Q: What does PBEsol give for the ordered Y5GaTe0.5S3.5(010) surface in Pm, no. 6?
A: The surface energy σ is 0.7 J m⁻².

Q: What does r2SCAN give for the LiCaAlN2(1-10) surface in P-1, no. 2?
A: The surface energy σ is 1.5 J m⁻².

Task: estimate the r2SCAN result for the V3B4(112) surface in Immm, no. 71.
Answer: surface energy σ 3.0 J m⁻²

Task: estimate the r2SCAN+rVV10 result for the NdAgCl4(001) surface in P4/nbm, no. 125.
Answer: surface energy σ 0.4 J m⁻²